crystal & system & functional & remark & ¹⁷O quadrupole coupling constant (C_Q) [MHz] \\
\hline
amorphous InGaZnO4 (cooled at 3 K/ps) & O atom (bonded to 2 In and 1 Zn; 2.94 Å from the defect) at an O vacancy holding one H (charge -1; as H on metal; the missing O was bonded to 2 Ga and 1 Zn; nearest metals Zn at 1.4 Å, Ga at 1.4 Å, Ga at 2.0 Å, Zn at 3.4 Å and Zn at 3.7 Å) & HSE06 on r2SCAN geometries & such values missed their lab check; a learned potential made the glass; it may ionize in a larger cell; metals trap two of the electrons, and in HSE06 such forms are almost never as stable as charge +1 & 6.21 \\